First-principles data

Calculations on a-BAlOxNy (B:Al = 67:33, O:N = 68:32) with r2SCAN (remark: a learned potential made the glass) yield an ε(0) of 5.74.
Calculations on amorphous Hf53Si47 oxynitride with 22% N with r2SCAN (remark: a learned potential made the glass) yield an ε(0) of 12.2.